Computed values

Q: What does DFT (PBE) give for GeSiCSn [Cm, #8] ((001)-plane biaxial strain: -1.5%)?
A: The lattice constant a is 13.31 Å, the lattice parameter b is 3.745 Å, the unit-cell parameter c is 6.539 Å, the density is 5.221 g/cm^3, the average nearest-neighbour interatomic distance is 2.113 Å and the shortest bond length from Si to its first coordination sphere is 1.924 Å.

Task: estimate the DFT (PBEsol) result for Nb$_{2}$TiVS$_{8}$ [Cm, #8] ((001)-plane biaxial strain: +1%).
Answer: lattice constant a 14.44 Å, lattice parameter b 4.847 Å, unit-cell parameter c 7.594 Å, density 3.571 g/cm^3, average nearest-neighbour interatomic distance 2.316 Å and shortest bond length from Ti to its first coordination sphere 2.252 Å